Calculated properties

revPBE run on WMo2S6, free-standing 2D crystal finished: EA = 3.92 eV
PBE0@PBE run on Cd2SSe, sheet (remark: doubtful) finished: EA = 4.09 eV
PBE+SOC run on ordered HfSe1.5S1.5, free-standing 2D crystal (remark: doubtful) finished: EA = 5.29 eV
PBE run on Sb2SeTe2, free-standing 2D crystal, under an in-plane biaxial strain of +2% (remark: doubtful) finished: EA = 4.50 eV
PBEsol run on InSbSe3, sheet, on the lattice of BiSbSe3 (remark: doubtful) finished: EA = 4.84 eV
PBE run on BiSbS3, free-standing 2D crystal, under an in-plane biaxial strain of +3% (remark: doubtful) finished: EA = 5.66 eV
PBEsol run on ordered In0.5Ga0.5S0.25Se0.75, free-standing 2D crystal (remark: doubtful) finished: EA = 4.42 eV
LAK run on ordered Mo0.25W0.75S0.5Se1.5, free-standing 2D crystal (remark: doubtful) finished: EA = 3.69 eV